DFT results

r2SCAN+rVV10 predicts that Li2TeO3 (C2/c) has a holes' distance to the next band at their edge of 0.04 eV, an electrons' least distance to the next band, among the states near their edge of 0.32 eV, a holes' least distance to the next band, among the states near their edge of 0.00 eV, a distance from the electrons' edge to the other spin's of 0.00 eV, a distance from the holes' edge to the other spin's of 0.00 eV and a mean mass of the heavier carrier of 4.47 mₑ.
DFT-r2SCAN predicts that tetragonal MnLiN (P4/nmm, No. 129) has a holes' distance to the next band at their edge of 0.00 eV, an electrons' least distance to the next band, among the states near their edge of 0.00 eV and a holes' least distance to the next band, among the states near their edge of 0.00 eV.
r2SCAN+rVV10 gives tetragonal AuCsI2Br (I4/mmm, No. 139) a holes' distance to the next band at their edge of 0.59 eV, an electrons' least distance to the next band, among the states near their edge of 2.01 eV, a holes' least distance to the next band, among the states near their edge of 0.47 eV and a mean mass of the heavier carrier of 0.19 mₑ.
r2SCAN+rVV10 predicts that tetragonal HfBaN2 (P4/nmm, No. 129) has a holes' distance to the next band at their edge of 0.00 eV, an electrons' least distance to the next band, among the states near their edge of 0.11 eV and a holes' least distance to the next band, among the states near their edge of 0.00 eV.